Simulation summary

Task: estimate the DFT-PBEsol result for tetragonal SrRh2GeSi (I4mm, no. 107).
Answer: minimum eigenvalue of the electron-phonon resistivity tensor ρe-ph at 300 K 10.40 micro-ohm cm, maximum-to-minimum directional resistivity ratio 1.83, phonon-limited electrical resistivity at 77 K from the Ziman formula 2.23 micro-ohm cm, temperature coefficient of resistivity (TCR) due to electron-phonon scattering at 300 K 0.37 % per K, Drude relaxation time at 300 K 19.4 fs and DFT-PBEsol intraband plasma frequency 4.12 eV

Q: What does DFT-r2SCAN give for tetragonal BaB2C2 (I4/mcm, no. 140)?
A: The net spin moment is 0.00 μ_B/atom.

Q: What does DFT-r2SCAN give for cubic LiLaSn (F-43m, no. 216)?
A: The mean atomic volume is 27.0 Å³/atom.

Task: estimate the DFT-r2SCAN result for Ti3Ir2PdGa3 (P-62m).
Answer: net spin moment 0.00 μ_B/atom